Computed values

orthorhombic Fe2NiTe2 in Ibam by r²SCAN+rVV10 -> Ni–Ni nearest-neighbor distance 2.35 Å, Fe–Fe nearest-neighbor distance 2.42 Å, nearest-neighbour Ni–Te distance 2.64 Å
Na2Cd(SO4)2 in C2/c by r2SCAN meta-GGA -> nearest-neighbour S–O distance 1.47 Å, nearest-neighbour Cd–O distance 2.25 Å, nearest-neighbour Na–O distance 2.33 Å